Formula & Symmetry & System & Method & Result \\
\hline
Ga$_2$GeTe & I$\bar{4}$2d, tetragonal & - & r2SCAN meta-GGA & κ$_L$ along the highest-κ direction at 300 K (r2SCAN, BTE) 10.10 W/mK \\
zircon (O$_4$SiZr) & - & - & r2SCAN meta-GGA & κ$_L$ along the highest-κ direction at 300 K (r2SCAN, BTE) 24.12 W/mK \\
AgInTe$_4$Zn$_2$ & I$\bar{4}$, tetragonal & temperature: 300 & r2SCAN meta-GGA & κ$_L$ along the highest-κ direction at 300 K (r2SCAN, BTE) 3.88 W/mK; isotopically pure average lattice thermal conductivity at 300 K (r2SCAN, BTE) 3.83 W/mK; 4ph scattering rate Γ$_{4ph}$ normalised by the total rate for heat-carrying modes at 300 K (BTE with r2SCAN force constants) 20.7 %; phonon mean free path at which the normalized cumulative κ$_L$ reaches 0.5 (BTE with r2SCAN, T = 300 K) 142.7 nm; r2SCAN-BTE κ$_l$ ∥ a at 300 K 3.88 W/mK; b-axis lattice thermal conductivity at 300 K from the Boltzmann transport equation with r2SCAN 3.88 W/mK \\
Al$_4$AsSb$_3$ & I$\bar{4}$2m, tetragonal & - & r2SCAN+rVV10 & κ$_L$ along the highest-κ direction at 300 K (r2SCAN, BTE) 41.14 W/mK \\
pyrochlore Ge$_2$In$_2$O$_7$ & - & - & r2SCAN meta-GGA & κ$_L$ along the highest-κ direction at 300 K (r2SCAN, BTE) 2.54 W/mK \\
stannite-type CdCu$_2$SiTe$_4$ & - & - & r2SCAN meta-GGA & κ$_L$ along the highest-κ direction at 300 K (r2SCAN, BTE) 5.29 W/mK \\
ilmenite-type MgO$_3$Sn & R$\bar{3}$, rhombohedral & - & r2SCAN meta-GGA & κ$_L$ along the highest-κ direction at 300 K (r2SCAN, BTE) 14.08 W/mK \\
InS$_3$Sc & R3m, rhombohedral & temperature: 300 & r2SCAN+rVV10 & κ$_L$ along the highest-κ direction at 300 K (r2SCAN, BTE) 13.88 W/mK; isotopically pure average lattice thermal conductivity at 300 K (r2SCAN, BTE) 10.02 W/mK; 4ph scattering rate Γ$_{4ph}$ normalised by the total rate for heat-carrying modes at 300 K (BTE with r2SCAN force constants) 8.9 %; phonon mean free path at which the normalized cumulative κ$_L$ reaches 0.5 (BTE with r2SCAN, T = 300 K) 46.0 nm; r2SCAN-BTE κ$_l$ ∥ a at 300 K 13.88 W/mK; b-axis lattice thermal conductivity at 300 K from the Boltzmann transport equation with r2SCAN 13.88 W/mK \\